DFT results

Pd7Au2 [P-31m]; DFT (LDA); calculated electronic band gap: 0.00 eV
SnW2Se8 [P-3m1]; HSE06+D3(BJ); calculated electronic band gap: 0.00 eV
Nb8Ru3Cu5 [P4mm]; DFT-HSE06; calculated electronic band gap: 0.00 eV
CsVBr6 [F-43m], at the lattice parameters of CsVCl6; DFT-r2SCAN; calculated electronic band gap: 0.41 eV
MnAu4Mg3 [I4/mmm], +2.25% biaxial strain in the (001) plane, other dimensions held; MS-PBEl; calculated electronic band gap: 0.00 eV
WMo2CrC4 [Pmm2], Pmm2 ordering, 44% unlike pairs; DFT-r2SCAN; calculated electronic band gap: 0.00 eV
C13H6S12 [P-1]; rVV10; calculated electronic band gap: 0.69 eV
CuNi5Mn2 [I4/mmm]; DFT-PBEsol; calculated electronic band gap: 0.00 eV